| crystal | symmetry | case | functional | remark | result | measured |
|---|---|---|---|---|---|---|
| KIO3 | R3c, No. 161 | Cd substituting for K, 1 out of 6 | DFT (r2SCAN) | - | lattice constant a 6.082 Å; lattice constant c 16.41 Å; mean distance from the doped site to its 6 nearest neighbours 2.397 Å; change in volume per atom -1.440 % | - |
| La2NiAu3Ge4 | P-4m2 | - | DFT (r2SCAN) | - | lattice constant a 4.366 Å; lattice constant c 10.59 Å | - |
| KCaCl3 | Cmcm, No. 63 | - | DFT (r2SCAN) | - | lattice constant a 4.056 Å; lattice constant b 13.43 Å; lattice constant c 10.14 Å | - |
| TiS2 | R3m, No. 160 | - | r²SCAN+D3(BJ) | - | lattice constant a 3.329 Å; lattice constant c 17.92 Å; density 3.243 g/cm³; mean distance to the nearest neighbour 2.434 Å; mean spacing of the layers 5.973 Å | TiS2 (CdI2 type, P-3m1): density = 3.242 g/cm³ (single crystal, measured density) |
| LiNbO3-type MgTiO3 | - | Bi substituting for Ti, 1 out of 8 | DFT (r2SCAN) | - | lattice constant a 5.120 Å; lattice constant c 13.88 Å; mean distance from the doped site to its 3 nearest neighbours 2.132 Å; change in volume per atom 3.223 % | - |
| Ca2Ag4ZnAl3 | P-4m2, No. 115 | Li substituting for Ag (site 3 of 3), 1 out of 16 | DFT (r2SCAN) | doubtful: the cells may differ in a second way, such as a distortion that only some of them made, so their differences needn't come from the stated change | lattice constant a 4.458 Å; lattice constant c 10.41 Å | - |
| LaNiBi | P63/mmc, No. 194 | In substituting for Bi, 1 out of 12 | DFT (r2SCAN) | - | lattice constant a 4.520 Å; lattice constant c 16.96 Å; mean distance from the doped site to its 3 nearest neighbours 2.554 Å; change in volume per atom -0.217 % | - |
| MgPtPdGe | F-43m, No. 216 | Si substituting for Ge, 1 out of 8 | DFT (r2SCAN) | - | lattice constant a 6.240 Å; mean distance from the doped site to its 8 nearest neighbours 2.593 Å; change in volume per atom -0.537 % | - |